Calculated properties

According to MACE-MPA-0 (machine-learned potential), Heusler LiAg2Sn has a bulk modulus of 59 GPa. At the DFT (PBE) level, orthorhombic Al3PAs2 (Imm2) shows a bulk modulus of 72 GPa. According to MACE-MPA-0 (machine-learned potential), monoclinic Ru2PtNiGe4 (Pm) has a bulk modulus of 133 GPa. According to DFT (PBEsol), SnGe2S3 (P3m1) has a bulk modulus of 52 GPa.